## palmierite-type Ba3Nb2O8
DFT-LDA results
remark: doubtful: it includes the strain energy of another functional's geometry
ΔEf: -3.19 eV/atom

## TiNi4P2(001) (space group P4_2/mnm), 5.3 Å thick film
r²SCAN+rVV10 results
average DOS within approximately ±0.2 eV of the Fermi level: 0.953 states/eV per atom